formula & space group & case & method & remark & result \\
\hline
amorphous In-Ga-Zn oxide (In:Ga:Zn = 4:2:3) & - & Zn atom (bonded to 4 O; 2.67 Å from the defect) at an O vacancy holding one H (charge +1; as H on metal; the missing O was bonded to 2 In and 1 Ga; nearest metals Ga at 1.7 Å, In at 2.2 Å, In at 2.3 Å, Zn at 2.7 Å and Zn at 3.5 Å) & r²SCAN & such values missed their lab check; a learned potential made the glass & C_Q(⁶⁷Zn) 19.5 MHz; electric field gradient asymmetry parameter 0.61 \\
amorphous SiO$_{2}$ surface bearing 4.1 OH groups per nm² & - & reaction [C2F3O2]* + Mo(CO)6 → [C2F3O2]Mo(CO)5* + CO at a full inhibitor layer of CF3COOH (bound by CF3COOH + OH* → C2O2F3* + H2O; 3.4 per nm²), slab cell with a surface area of 1.45 nm² & r2SCAN+rVV10 & not checked against measurements; one patch of a glass that a learned potential made; the slab has a lower form & final-state energy with products adsorbed, relative to reactants at infinite separation 0.47 eV; net reaction energy with reactants and products at infinite separation 0.62 eV \\
delta′-niobium mononitride & - & relaxed using the r2SCAN functional & LAK & - & areal ballistic conductance for transport normal to the (0001) plane 0.302 ×10¹⁵ S/m²; areal ballistic conductance for transport normal to the (10$\bar{1}$0) plane 0.242 ×10¹⁵ S/m²; areal ballistic conductance for transport normal to the (11$\bar{2}$0) plane 0.248 ×10¹⁵ S/m²; areal ballistic conductance for transport normal to the (10$\bar{1}$1) plane 0.262 ×10¹⁵ S/m² \\
amorphous InGaZnO_x (In/Ga/Zn molar ratio 1/1/2) & - & O atom (bonded to 2 Ga and 1 Zn; 2.60 Å from the defect) at an O vacancy (charge 0; the missing O was bonded to 2 In and 1 Ga; nearest metals In at 2.0 Å, In at 2.4 Å, Ga at 2.6 Å, Zn at 3.1 Å and In at 3.8 Å) & HSE06 on r2SCAN geometries & such values missed their lab check; a learned potential made the glass & C_Q (e²qQ/h) of ¹⁷O 5.36 MHz \\
TaC & Fm-3m & randomly placed Al atoms on Ta sites, 12.0 per 100 lattice sites, or 24% of the Ta sites & GGA-PBEsol & - & theoretical density 12.1 g/cm^3; volume change relative to the perfect crystal with the same number of lattice sites (uncertainty at least 0.5 percentage points) -2.7 % \\
gaseous WCp(CO)(NO)⁺ & - & doublet, cation of: carbonyl(cyclopentadienyl)(nitrosyl)tungsten & ωB97M-V//ωB97X-D3(BJ) & - & electronic energy of the quartet relative to the doublet 0.26 eV \\
amorphous InGaZnO_x (In/Ga/Zn molar ratio 5/1/6) & - & O atom (of those within 4 Å) whose 1s level changes most at an O vacancy (charge +2) & r2SCAN with a full core hole & such values missed their lab check; a learned potential made the glass; some sites aren't minima in HSE06; some sites include a lasting rearrangement of the glass & first-moment (centroid) shift ΔE of the O K-edge absorption versus the same atom in the defect-free host, mean for 16 sites -0.08 eV; ΔE$_{centroid}$ (O K-edge XAS, same atom with defect minus without, min over 16 sites) -0.41 eV; shift of the intensity-weighted mean energy of the oxygen K-edge absorption from the same atom's defect-free value, maximum over 16 sites 0.20 eV; 1σ width of the distribution of O K-edge absorption centroid shifts over 16 sites 0.19 eV \\
gaseous Si(CH3)3(OC(CH3)(CHC(CH3)(O))) & - & at 10 Pa with 100 Pa N$_{2}$ as the bath gas & unimolecular rate theory on CCSD(T)//PBE0-D3(BJ) & the same calculation in ωB97M-V missed its lab check on main-group rates; faster routes may be missing & log k upper limit (base 10, k in s⁻¹) for total one-step unimolecular decomposition at 100 °C -29.4; log k upper limit (base 10, k in s⁻¹) for total one-step unimolecular decomposition at 200 °C -19.4; log k upper limit (base 10, k in s⁻¹) for total one-step unimolecular decomposition at 300 °C -12.7; log k upper limit (base 10, k in s⁻¹) for total one-step unimolecular decomposition at 400 °C -7.9; T(k$_{tot}$,upper = 0.01 s⁻¹) for one-step unimolecular decomposition 590 °C \\
amorphous InGaZnO_x (In/Ga/Zn molar ratio 10/1/1) & - & O atom (bonded to 4 In; 3.34 Å from the defect) at an O vacancy holding one H (charge +1; as H on metal; the missing O was bonded to 3 In; nearest metals In at 1.9 Å, In at 2.2 Å, In at 2.8 Å, In at 3.3 Å and In at 3.6 Å) & LAK on r2SCAN geometries & such values missed their lab check; a learned potential made the glass; the sign means little, as η is near 1 & C_Q (e²qQ/h) of ¹⁷O -2.05 MHz \\
Σ11 (441)/(-2-25)[1-10] asymmetric tilt grain boundary in diamond-cubic Si & - & - & GGA-PBEsol & not checked against measurements; may not be converged & interfacial work of separation 2.54 J m-2 \\
low-density amorphous structure of InGaZnO$_{4}$ at 4.75 grams per cubic centimetre & - & O atom (bonded to 3 In and 1 Ga; 2.87 Å from the defect) at interstitial H (charge +1; as a hydroxyl; nearest metals Zn at 2.5 Å, In at 2.6 Å, Zn at 2.6 Å, In at 2.8 Å and In at 3.0 Å) & HSE06 on r2SCAN geometries & such values missed their lab check; a learned potential made the glass; the sign means little, as η is near 1 & C_Q (e²qQ/h) of ¹⁷O 2.23 MHz \\
gaseous AlMe(NiPr2) & - & name: (diisopropylamido)(methyl)aluminium & PBE0-D3(BJ)//ωB97X-D3(BJ) & not checked against measurements & vertical ionization potential 6.86 eV; first adiabatic ionization energy 5.51 eV; electron affinity at the fixed neutral geometry 0.52 eV; electron affinity E(optimized neutral) − E(optimized anion) 0.87 eV; anion vertical electron detachment energy (VEDE) 1.16 eV \\
gaseous TeOBr2 & - & name: dibromooxotellurium & binary-encounter-Bethe (BEB) theory on Hartree-Fock orbitals with an ωB97M-V threshold & not checked against measurements & peak electron-impact TICS 12.7 Å²; electron energy at which the ionization cross section peaks 69 eV \\
F⁻ + CF$_{3}$CHCF$_{3}$⁺ (rearranged) ion-pair channel of gas-phase CF$_{3}$CHFCF$_{3}$ under electron impact & - & parent molecule: 1,1,1,2,3,3,3-heptafluoropropane & B2GP-PLYP-D3(BJ)//ωB97X-D3(BJ) & not checked against measurements & thermodynamic threshold (T = 0 K) 10.57 eV \\
TS1 for Si–N bond cleavage in Si(NH$_{2}$)$_{2}$F–N(SiH$_{3}$)$_{2}$ (silicon nitride cluster model) by OH⁻ in water & - & 3 further explicit waters, etchant at 1 mol/L, associative path; at this point: Si-O forms and H transfer & B3LYP-D4/C-PCM & - & Si(central)–N(leaving) bond length 1.741 Å; imaginary-mode frequency ν$_{i}$ (magnitude) 90 cm^-1; length of the forming Si–O bond 2.450 Å; ∠(incoming group···central atom–leaving group) 84 degrees \\
Y$_{3}$Os$_{8}$B$_{6}$ & Fmmm & r2SCAN-relaxed structure, a < b < c & r2SCAN with spin–orbit coupling + Boltzmann transport with a constant mean free path & not checked against measurements & transverse Lorentz-force magnetoresistance Δρ/ρ (mean over three axes, B × MFP = 100 T nm) 2.7 %; transverse Lorentz-force magnetoresistance Δρ/ρ (mean over three axes, B × MFP = 1000 T nm) 73 %; longitudinal orbital MR (three-axis average, field × mean free path = 100 T nm) 0.86 %; longitudinal orbital MR (three-axis average, field × mean free path = 1000 T nm) 17 % \\
protonolysis channel of the gas-phase Rh(CH$_{2}$CHCH$_{2}$)$_{3}$ + CH$_{3}$CH(CH$_{3}$)OH reaction leading to Rh(CH$_{3}$CH(CH$_{3}$)O)(CH$_{2}$CHCH$_{2}$)$_{2}$ + CH$_{3}$CHCH$_{2}$ & - & - & PBE0-D3(BJ)//ωB97X-D3(BJ) & the same calculation in ωB97M-V missed its lab check on transition metals' reaction enthalpies & ΔH of reaction at 298 K 64.0 kJ/mol \\
GaN (wurtzite), Be content 12.5% and Hf content 12.5% of cation sites & - & zero external stress, random alloy modelled by one Ga$_{36}$Be$_{6}$Hf$_{6}$N$_{48}$ SQS, no domain walls & HSE & not checked against measurements & e$_{33}$ 1.80 C/m²; e$_{31}$ -0.56 C/m²; e$_{15}$ -0.20 C/m²; effective thin-film piezoelectric coefficient e$_{31}$,f -1.30 C/m² \\
4H-silicon carbide & - & carbon–silicon divacancy (V$_\text{C}$–V$_\text{Si}$), 4H polytype, charge 0, spin 1, on the hexagonal site of Si and the quasi-cubic site of C, about Cs symmetry, nucleus: Si with 4 C at 1.83 to 1.90 Å, 1.83 Å from the atom with the most spin & DD-PBE0 on HSE06 geometries & the ground state is unsure & spin density integrated over the atom's Voronoi cell 0.017 electrons \\
gas-phase dissociative electron attachment e⁻ + InMe2(CH2tBu) → InMe(CH2tBu) + CH3⁻ & - & - & PBE0-D3(BJ)//ωB97X-D3(BJ) & not checked against measurements & thermodynamic threshold (T = 0 K) 2.68 eV \\
hydroxylated monoclinic HfO$_{2}$($\bar{1}$11) (2.3 terminal OH nm⁻², 2.3 bridging OH nm⁻²) & - & etch step *Hf + *OH + HF(g) → *Hf-F + H2O(g) (HF turning OH into H2O), A = 1.31 nm² per surface cell & rev-vdW-DF2//r2SCAN+rVV10 & not checked against measurements; a better way to the gas may need less & reaction energy of the product desorption step 1.04 eV \\
the reaction Mo(CH2CHCH2)4* + O* → Mo(CH2CHCH2)3(CH2CHCH)* + OH* on Mo(110) & - & - & rev-vdW-DF2 & this method missed its lab check & ΔE‡ from the separately adsorbed reactants 1.22 eV \\
amorphous Al2O3 with 7.2 OH per nm² & - & reaction O-H* + SiH2Cl2 → O-SiH2Cl* + HCl, 1.11 nm² cell, gas at 10 Pa & transition-state theory on rev-vdW-DF2//r2SCAN+rVV10 & not checked against measurements; one patch of a glass that a learned potential made; other bonds change too; the slab has a lower form & Arrhenius-form activation energy for release of the gaseous product from the surface at 250 °C 0.35 eV; log10 of the desorption rate constant of the gaseous product in s⁻¹ at 250 °C 11.7 \\
the reaction SiH2F* → SiH2* + F* on Si-terminated C49-TiSi2(021) (axes a < c < b) & - & - & harmonic transition-state theory on optB88-vdW//rev-vdW-DF2 & the same calculation in rev-vdW-DF2 missed its lab check on barriers & log10(k$_{f}$/s⁻¹) at 200 °C 3.4; log10(k$_{f}$/s⁻¹) at 300 °C 4.9; log10(k$_{f}$/s⁻¹) at 400 °C 6.0; 300 °C reverse rate constant per site at unit coverages, log10(k/s⁻¹) 6.3 \\